formula; symmetry; system; theory; remark; result
Ni3In2Se2; R-3m; -; PET-OMAD-S (machine-learned potential); -; mean atomic volume 16.6 A^3/atom
thortveitite (scandium disilicate); C2/m; ε_biax = -1.5% in the (100) plane; hybrid DFT (HSE06); -; "calculated minimum direct band gap 6.725 eV; strain energy per atom 4.397 meV per atom; average in-plane stress (tensile positive) -4.101 GPa"
K2TlBiI4Br2; P1; -; DFT (r2SCAN); -; harmonic average of the effective mass of holes over crystal directions 0.452 m_0
Hg3GeS4; P1; -; HSE06+D3(BJ); doubtful; harmonic average of the effective mass of holes over crystal directions 1.448 m_0